At the HSE06 on r²SCAN+rVV10 geometries level, a free-standing (001) film of 6 cation layers cut from tetragonal (P42/nmc) HfO2 (indexed on a 3.6 × 3.6 × 5.2 Å cell, with 1 NH3 taken up on each face per 25 Å² cell) (remark: not checked against measurements; the film left that phase as it relaxed, and what it became depends on the search; sensitive to the arrangement of H; the k-mesh can miss a band edge) shows an ionisation energy (mean of both faces) of 6.62 eV, an EA (average of both surfaces) of 1.37 eV and a calculated band gap Eg (counting any surface states) of 5.3 eV.
According to LAK on r²SCAN geometries, an In atom (neighbours O at 2.07, 2.17, 2.20, 2.24 and 2.32 Å; nearest metal Ga at 3.09 Å; 2.11 Å from the defect) at an O vacancy (charge +1; the missing O was bonded to 2 In and 2 Ga; nearest metals Ga at 1.9 Å, In at 2.1 Å, Ga at 2.5 Å, In at 2.6 Å and Ga at 3.4 Å) in amorphous InGaZnO4 of low density (5.53 g/cm³) (remark: a learned potential made the glass; this form is never the stable one in HSE06) has an atomic s spin population ρs in the PAW sphere of 0.030 electrons, an atomic p spin population (PAW sphere) of 0.025 electrons and an on-site d spin population (PAW sphere) of 0.010 electrons.